* SnGeAs2 in Cm: MS1 (remark: doubtful: it includes the strain energy of another functional's geometry) energy of mixing from GeAs and SnAs in the C2/m structure 18.51 meV/atom